Calculated properties

## inward hopping of F atoms at the RuAl(110) surface with Al/Ru termination, F overlayer of areal density 5.3 nm⁻² (4 atoms per cell), most weakly held atom penetrating from its optimal site on the surface to its optimal site no more than 2.15 Å beneath it, remainder left adsorbed
BEEF-vdW + harmonic transition-state theory on rescaled rev-vdW-DF2 geometries and vibrations results
remark: not checked against measurements
common logarithm of the first-order rate constant (s⁻¹) at 200 °C: -32.7
common logarithm of the first-order rate constant (s⁻¹) at 300 °C: -24.8
common logarithm of the first-order rate constant (s⁻¹) at 400 °C: -19.3

## Al3O3N glass, reaction Al-N + H2 → Al-H + H-N of one molecule with one Al-N bond, attack at Al bearing 1 O and 3 N, at one 2.04 Å bond selected for a low-energy TS, leaving N attached to 4 Al with its other bonds at 107°, 110° and 112° to this one
transition-state theory on r2SCAN+rVV10 results
remark: not checked against measurements; a learned potential made the glass; other bonds change too; may be several orders of magnitude too high; the search is unsure in glasses with a metal; no tunnelling or back reaction
log10(k/s⁻¹) at 25 °C, with the molecule already next to the bond: 2.8
base-10 logarithm of the per-bond reaction rate in s⁻¹ under equilibrium with the gas phase (p = 1 bar, T = 25 °C): -16.3

## outward N diffusion at Al3Ti(110) (Al-terminated), least strongly bound atom of the N adlayer (5.7 nm⁻², 4 per cell), from its lowest-energy site within 2.15 Å below the surface to its lowest-energy adsorption site, other adatoms remaining on the surface
RPBE + harmonic transition-state theory on rescaled rev-vdW-DF2 geometries and vibrations results
remark: not checked against measurements
common logarithm of the first-order rate constant (s⁻¹) at 200 °C: 10.4
common logarithm of the first-order rate constant (s⁻¹) at 300 °C: 10.8
common logarithm of the first-order rate constant (s⁻¹) at 400 °C: 11.1

## GeSe glass, reaction Ge-Ge + CH3OH → Ge-OCH3 + H-Ge of one molecule with one Ge-Ge bond, one 2.52 Å bond taken as a low-TS, low-product site, its attacked Ge bound to 3 Se and 1 Ge and its leaving Ge bound to 2 Se and 2 Ge at 96°, 102° and 140° to the bond
transition-state theory on r2SCAN+rVV10 results
remark: not checked against measurements; a learned potential made the glass; other bonds change too; may be several orders of magnitude too high; a higher saddle may lie on the way; no tunnelling or back reaction
log10(k/s⁻¹) at 25 °C, with the molecule already next to the bond: -6.1
base-10 logarithm of the per-bond reaction rate in s⁻¹ under equilibrium with the gas phase (p = 1 bar, T = 25 °C): -15.3